Computed values

two-atom system of uncharged Cd and W in free space, lowest-energy spin-unrestricted solution found by scalar-relativistic ωB97M-V (remark: unlike r2SCAN's) → net number of unpaired spins (0.45 Å apart) 0.00, net number of unpaired spins (0.5 Å apart) 0.00, net number of unpaired spins (1.1 Å apart) 2, net number of unpaired spins (1.8 Å apart) 4